Calculated properties

GGA-PBEsol predicts that the B19 TiPt (001) surface (14.5-Å-thick slab) has a vacuum work function of 3.93 eV.
GGA-PBE predicts that ScAlN2 (No. 8) (remark: doubtful: it includes the strain energy of another functional's geometry) has a ΔH_mix relative to AlN (P63mc) and ScN (P63mc) of 113.1 meV atom⁻¹.